TiTa3C4 (Pmmm), Nb substituting for Ta (site 2 of 2), 1 in 12 by DFT-PBE -> a-axis length 3.143 Å, cell length b 4.443 Å, c lattice constant 6.285 Å, ⟨d⟩ from the doped site to its 6 NNs 2.246 Å, change in average atomic volume 0.026 %
PdNiAuAg (#8), copper atom occupying a palladium lattice site (Cu_Pd), 25% Cu by DFT (LDA) -> total magnetic moment per cell 0.487 Bohr magnetons, maximum spin magnetic moment on a single atom 0.134 Bohr magnetons
B2 ThAs by PET-MAD-S 1.6 (machine-learned potential) -> Voigt–Reuss–Hill shear modulus 14.47 GPa, Hill-averaged Young's modulus 41.05 GPa, elastic modulus C11 156.8 GPa, elastic modulus C12 47.19 GPa, elastic modulus C44 3.18 GPa, Poisson's ratio ν_H in the Hill approximation 0.418
AuInSn (0001) surface (#166), 7.6 Å film by PBE+D3(BJ) -> density of states within about 0.2 eV of the Fermi energy 0.542 states/eV per atom
MgCd3Zn2S6 (#156), indium atom occupying a cadmium lattice site (In_Cd) (site 2 of 3), 1 in 9 by DFT-PBE -> a-axis length 4.051 Å, c lattice constant 20.11 Å, ⟨d⟩ from the doped site to its 4 NNs 2.551 Å, change in average atomic volume 0.911 %
GeSb2SeTe3, 2D slab by PBE0@PBE -> theoretical largest eigenvalue gap in the neighborhood of the Fermi level 1.669 eV, theoretical HOMO-LUMO gap 1.669 eV
LiCuIn4 (#97) by MACE-MPA-0 (machine-learned potential) -> compression modulus 42 GPa
BiSbSe3 (#160) by DFT (LDA) -> compression modulus 48 GPa
WMoS2O2, 2D slab by DFT-PBEsol -> formation energy from the elements -1.43 eV/atom
Ga2SeS (#160) by PBE0@PBE -> theoretical E_g 2.44 eV
YB6 (Pm-3m), neutral Y vacancy, 28-atom cell by DFT-PBE -> density of states within about 0.4 eV of the Fermi energy 0.062 states/eV per atom
Ni2AsBi (11-20) surface (#187), 7.6 Å film by DFT-PBE -> work function φ 4.55 eV
Y2Sc2Si3 (11-20) surface (#187), 11.8 Å film by PET-OMat-S (machine-learned potential) -> E_surf 0.93 J/m^2
Rb2SiBrI5 (I4mm), (100) surface, 11.8 Å film by DFT (r2SCAN) -> conduction band minimum below the vacuum level 5.15 eV
GeSi3O8 (#81), boron atom occupying a silicon lattice site (B_Si) (site 2 of 2), 1 in 6 by HSE06@PBE -> theoretical largest eigenvalue gap in the neighborhood of the Fermi level 4.481 eV, theoretical HOMO-LUMO gap 1.957 eV, total magnetic moment per cell 1 Bohr magnetons, maximum spin magnetic moment on a single atom 0.270 Bohr magnetons
RuCoAl2 (Fm-3m), neutral Al vacancy, 32-atom cell, from the pure elements by PET-OMat-S (machine-learned potential) -> ΔE_f 4.04 eV